Formula & Case & Method & Remark & BE(Al 2p) from the Fermi level after calibration against a single measured line [eV] \\
\hline
monoclinic HfO$_{2}$(010) sandwiched between TiN(001) electrodes with an excess of 3.7 O atoms/nm² & added Al atom (bonded to 1 O at 1.84 Å and 5 N at 2.03 to 2.28 Å; in the electrode's outer plane) at Al on Ti's site (in the electrode's outer plane) in a stack & PBEsol ΔSCF on r2SCAN geometries & atoms' shifts narrowly missed their lab check; one small model of the interface; the oxide's binding energies are probably too high & 74.45 \\
amorphous Al$_{2}$O$_{3}$ film between (111)-oriented platinum electrodes & Al atom (bonded to 6 O at 1.86 to 2.12 Å; 3.4 Å into the amorphous Al2O3 from the electrode's outer plane) in a stack & LAK ΔSCF on r2SCAN geometries & atoms' shifts narrowly missed their lab check; one small model of the interface; the oxide's binding energies are probably too high & 74.38 \\
sandwich of non-crystalline Al$_{2}$O$_{3}$ between TiN(001) slabs (oxygen content raised by 5.2 atoms per nm²) & Al atom (bonded to 3 O at 1.72 to 1.77 Å and 1 N at 1.88 Å; bonded to the added N; 2.6 Å into the amorphous Al2O3 from the electrode's outer plane) at interstitial N (1.0 Å outside the electrode's outer plane) in a stack & r2SCAN ΔSCF & atoms' shifts narrowly missed their lab check; one small model of the interface; the stack has a lower, rebuilt form; includes a wider rearrangement of the stack; atoms move off their sites; the oxide's binding energies are probably too high & 73.61 \\
sandwich of non-crystalline Al$_{2}$O$_{3}$ between TaN(001) slabs (oxygen content raised by 4.8 atoms per nm²) & mean line of the regular Al atoms 3 to 5.5 Å from the metal in the amorphous Al2O3 in a stack & PBEsol ΔSCF on r2SCAN geometries & one small model of the interface; the stack has a lower, rebuilt form; the oxide's binding energies are probably too high & 75.38 \\
Ti$_{3}$AlC(001)–amorphous HfO$_{2}$–Ti$_{3}$AlC(001) junction & Al atom (bonded to 8 Ti at 2.65 to 2.92 Å and 1 Hf at 3.13 Å; in the electrode's outer plane) in a stack & LAK ΔSCF on r2SCAN geometries & atoms' shifts narrowly missed their lab check; one small model of the interface; the stack's own moments are left out & 71.78 \\
amorphous Al$_{2}$O$_{3}$ film between (110)-oriented tungsten electrodes & Al atom (bonded to 3 O at 1.87 to 1.97 Å and 3 W at 2.62 to 3.05 Å; 2.2 Å into the amorphous Al2O3 from the electrode's outer plane) in a stack & LAK ΔSCF on r2SCAN geometries & atoms' shifts narrowly missed their lab check; one small model of the interface; the stack has a lower, rebuilt form; the oxide's binding energies are probably too high & 74.13 \\
orthorhombic Hf$_{0.5}$Zr$_{0.5}$O$_{2}$ sandwiched between two TiN(111) electrodes with 5.6 extra O/nm² & added Al atom (bonded to 3 O at 1.93 to 2.14 Å and 3 N at 2.00 to 2.04 Å; in the electrode's outer plane that the polarization points towards) at Al on Ti's site (in the electrode's outer plane that the polarization points towards) in a stack & PBEsol ΔSCF on r2SCAN geometries & atoms' shifts narrowly missed their lab check; one small model of the interface; the oxide has a head-to-head domain wall; the oxide's binding energies are probably too high & 75.28 \\